Computed values

Formula; Space group; Functional; Result
tetragonal La2AuAl7; P4mm; DFT-r2SCAN; states at Fermi level with spin-orbit coupling 0.24 per eV per atom
monoclinic Hf3C2O; C2/m; DFT-r2SCAN; calculated band gap with spin-orbit coupling 0.00 eV
orthorhombic Mg3Ga3Sn; Cmmm; DFT-r2SCAN; volume 20 Å³/atom
hexagonal Zr6IrIn2; P-62m; DFT-r2SCAN; "resistivity times mean free path along worst axis 26.2 ×10⁻¹⁶ Ω m²; spin polarisation of current 17 %"
monoclinic RbSb2O4(PO4); C2/c; DFT-r2SCAN; electron effective mass 0.50 m_e
TaNb2Se2S4; P3m1; r2SCAN+rVV10; "nearest neighbours (Nb–S) 2.49 Å; nearest neighbours (Ta–Se) 2.58 Å"
orthorhombic Mg6Pt2Sn; Immm; DFT-r2SCAN; formation energy -0.5 eV/atom
tetragonal Ca2TiIr4Si3; P-4m2; DFT-r2SCAN; "shear modulus 65.7 GPa; Young's modulus 173 GPa; Poisson ratio 0.32; density 9.48 g/cm³; hydrostatic bulk modulus 160 GPa; universal anisotropy index 0.28"
cubic ordered Ba0.25Ca0.75; Pm-3m; DFT-r2SCAN; "field gradient Vzz (Ba) 0.00 ×10²¹ V/m²; field gradient Vzz (Ca) -0.53 ×10²¹ V/m²; field gradient's asymmetry (Ca) 0.00; quadrupole coupling size (Ca) 0.520 MHz; highest NQR line (Ca) 0.111 MHz"
orthorhombic SrGaO(BO3); Pccn; DFT-r2SCAN; "energy above hull 0.0 meV/atom; cohesive energy 5.87 eV/atom; density 3.87 g/cm³"
RuPt2Al3; P4/mmm; DFT-r2SCAN; resistivity times mean free path along worst axis 31.8 ×10⁻¹⁶ Ω m²
triclinic AgCuBr6; P-1; r2SCAN+rVV10; "mean Bader charge (Ag) 0.63 e; mean Bader charge (Cu) 0.81 e; mean Bader charge (Br) -0.24 e"
orthorhombic Na2AgAlAs2; Ibam; DFT-r2SCAN; "field gradient Vzz (Na) 0.45 ×10²¹ V/m²; field gradient's asymmetry (Na) 0.44; quadrupole coupling size (Na) 1.13 MHz; highest NQR line (Na) 0.585 MHz; field gradient Vzz (Ag) 1.87 ×10²¹ V/m²; field gradient's asymmetry (Ag) 0.44"
tetragonal ScRhAuZn; I-4m2; DFT-r2SCAN; calculated band gap with spin-orbit coupling 0.00 eV
TiRh8Sn2; Immm; DFT-r2SCAN; "states at the Fermi level per eV per atom of its element (Ti 3d) 0.29; states at the Fermi level per eV per atom of its element (Rh 4d) 0.54; states at the Fermi level per eV per atom of its element (Sn 5s) 0.028; states at the Fermi level per eV per atom of its element (Sn 5p) 0.18"
orthorhombic ZnAlON; Pca21; DFT-r2SCAN; bulk modulus 138 GPa
monoclinic CsHgRuBr6; C2; r2SCAN+rVV10; "sizes of spin moments (with spin-orbit coupling, Ru) 0.74 μB; net spin moment (with spin-orbit coupling) 0.99 μB per formula unit"
rhombohedral Ba7Rh(BO3)6; R-3; DFT-r2SCAN; magnetic moment 0.0 μB/atom
triclinic Mg(VO)4(PO4)4; P1; r2SCAN+U; "effective density of valence states at 300 K 5.6e+20 per cm³; distance to the next valence band of its spin 0.42 eV; distance to the valence top of the other spin 1.46 eV"
triclinic C17H10N2O4; P-1; r2SCAN+rVV10; "energy above hull 226 meV/atom; cohesive energy 5.53 eV/atom; density 1.54 g/cm³"
orthorhombic PtAuInTe3; Cmcm; r2SCAN+rVV10; resistivity times mean free path along worst axis 25.9 ×10⁻¹⁶ Ω m²
orthorhombic Cu5Zn; Cmmm; DFT-r2SCAN; "nearest neighbours (Cu–Cu) 2.52 Å; nearest neighbours (Cu–Zn) 2.55 Å"
orthorhombic Pd5Pt; Cmmm; DFT-r2SCAN; magnetic moment 0.4 μB/atom
monoclinic Zr4Fe2Ga5; P2/m; DFT-r2SCAN; states at the Fermi level 0.47 per eV per atom